{"formula": "diamond cubic Si", "sg": "Fd-3m", "case": "Ge on Si's site next to interstitial Si, charge +1, spin 1/2, about Cs symmetry, nucleus: Si with 3 Si at 2.37 to 2.39 Å and 1 Ge at 2.42 Å, 2.8 Å from the atom with the most spin", "xc": "DFT-HSE06", "remark": "this charge is never the stable one; the isotropic part lacks core polarization", "²⁹Si isotropic hyperfine coupling constant [MHz]": -88.4, "A_dip(²⁹Si) (A∥ = A_iso + 2A_dip) [MHz]": 0.47}